| compound | system | theory | remark | result |
|---|---|---|---|---|
| clean TiN(100) | reaction MoO2Br2 → MoO2Br* + Br* at a full inhibitor layer of bis(dimethylamino)dimethylsilane (bound by SiMe2(NMe2)2 → SiC4H12N* + C2H6N*; 1.1 per nm²), less one molecule per cell,, A = 1.78 nm² per cell | r2SCAN+rVV10 | its electronic state is in doubt | Bader charge of the reacting Ti atom at the transition state 1.89 e; Bader charge of the reacting N atom at the transition state -1.75 e; Bader charge of the reacting Mo atom at the transition state 1.67 e; Bader charge of the reacting Br atom at the transition state -0.70 e |
| unmodified anatase TiO$_{2}$(001) | etch step CF4(g) → CF3 (on 1 O and 1 Ti) + F (on 1 Ti) (CF4 breaking its C-F bond), surface area of 1.28 nm² per cell | r2SCAN+rVV10 | the saddle covers only a later part of the step | Bader charge of the reacting Ti atom at the transition state 2.33 e; Bader charge of the reacting O atom at the transition state -0.93 e; Bader charge of the reacting C atom at the transition state 2.52 e; Bader charge of the reacting F atom at the transition state -0.64 e |